Calculated properties

We ran HSE06-D3(BJ)//r2SCAN+rVV10 on the reaction O-GeCl3* + NH3 → O-GeCl2(NH2)* + HCl (co-reactant's ligand exchange; following O-H* + GeCl4 → O-GeCl3* + HCl; the grafted Ge is bonded to one O of the surface) on α-cristobalite SiO2(101) with a single-silanol density of 4.9 nm⁻² (1.63 nm² supercell) (remark: r2SCAN+rVV10 missed its lab check on barriers) and found that its reaction barrier with respect to the adsorbed initial state is 0.75 eV, its TS energy relative to isolated reactants is -0.08 eV, its reverse barrier from the adsorbed products is 0.21 eV and its overall ΔE‡ including the desorption step (greatest rise from any state to any that follows it) is 1.02 eV.

We ran HSE06-D3(BJ)//r2SCAN+rVV10 with a ωB97M-V cluster correction on the etch step (*Ge)2(*GeH)Ge(OH) + HF(g) + H2O(g) → (*Ge)(*GeH)GeF(OH) + *GeH + H2O(g) (HF breaking the Ge-Ge back bond, with H2O as the proton's relay) on Ge(100)-(2×1), with one OH and one H on each dimer, and every OH on the same side of the row (at the Ge that starts bonded to O at 1.80, Ge at 2.44, Ge at 2.45 and Ge at 2.52 Å, whose 2.44 Å bond breaks, 1.28 nm² cell) (remark: r2SCAN+rVV10 missed its lab check on barriers; a higher saddle may lie on the way) and found that its activation energy E_a with respect to the adsorbed reactant state is 2.30 eV, its TS energy relative to isolated reactants is 0.85 eV and its reverse barrier from the adsorbed products is 1.46 eV.

We ran HSE06-D3(BJ)//r2SCAN+rVV10 with a ωB97M-V cluster correction on the etch step (*Si)(*SiH)2Si• + C2F6(g) → (*Si)(*SiH)2SiF + CF3(CF2)(g) (the dangling bond taking F from C2F6) on slab of Si(110) whose top-layer atoms are each capped with one H (1.25 nm² surface cell) (remark: r2SCAN+rVV10 missed its lab check on barriers; semilocal DFT tends to lower or remove radicals' barriers) and found that its activation energy E_a with respect to the adsorbed reactant state is 1.45 eV, its TS energy relative to isolated reactants is 1.30 eV, its reverse barrier from the adsorbed products is 1.93 eV and its effective activation energy E_a,eff (largest rise from any state to any subsequent state, desorption included) is 1.45 eV.

We ran RPBE//r2SCAN+rVV10 on the etch step (*N)2(*NH)Si(OCH3) + H2O(g) → (*N)2(*NH)Si(OH) + CH3OH(g) (H2O replacing OCH3) on (0001) face of beta-Si3N4 carrying 6.0 NH2 and 6.0 NH groups per square nanometer (1.50 nm² surface cell) (remark: r2SCAN+rVV10 missed its lab check on barriers; a lower path may exist) and found that its activation energy E_a with respect to the adsorbed reactant state is 2.55 eV, its TS energy relative to isolated reactants is 2.43 eV and its reverse barrier from the adsorbed products is 3.04 eV.